Simulation summary

Q: What does DLPNO-CCSD(T)/CBS//B3LYP-D4 plus ωB97M-V/SMD solvation with no outer waters give for the reaction [Sn(NH3)(H2O)4]²⁺ + NH3 ⇌ [Sn(NH3)2(H2O)2]²⁺ + 2 H2O in aqueous solution (remark: the same calculation in ωB97M-V/SMD missed its lab check; the method's mean absolute error on like measurements is 9.5 log units)?
A: The log10 of the association constant at 25 °C is 7.4.

Task: estimate the PBE0-D3(BJ)/SMD//B3LYP-D4 with 12 explicit outer waters result for the aqueous-phase complex formation equilibrium [Ir(H2O)6]³⁺ + CH2N5⁻ ⇄ [Ir(CH3N5)(OH)(H2O)4]²⁺ + H2O (ligand, in any protonation state: 5-aminotetrazolate) (remark: the same calculation in ωB97M-V/SMD missed its lab check; the method's mean absolute error on like measurements is 3.3 log units; a structure keeps a stray imaginary mode).
Answer: log10 of the association constant at 25 °C 10.9

Q: What does ωB97M-V/SMD//B3LYP-D4 with 12 explicit outer waters give for the aqueous-phase complex formation equilibrium [In(H2O)6]³⁺ + CN⁻ ⇄ [In(CN)(H2O)5]²⁺ + H2O (ligand, in any protonation state: cyanide) (remark: this method missed its lab check; the method's mean absolute error on like measurements is 2.5 log units)?
A: The log10 of the association constant at 25 °C is 8.6 and the standard Gibbs energy of reaction (Δ_rG°) at 25 °C is -49.3 kJ/mol.

Q: What does PBE0-D3(BJ)/SMD//B3LYP-D4 with no outer waters give for the reaction of [Ru(C5H7O2)(H2O)4]²⁺ with C5H7O2⁻ in water to give [Ru(C5H7O2)2(H2O)2]⁺ and 2 H2O (ligand, in any protonation state: acetylacetonate) (remark: the same calculation in ωB97M-V/SMD missed its lab check; the method's mean absolute error on like measurements is 10.0 log units)?
A: The log10 of the association constant at 25 °C is 24.6.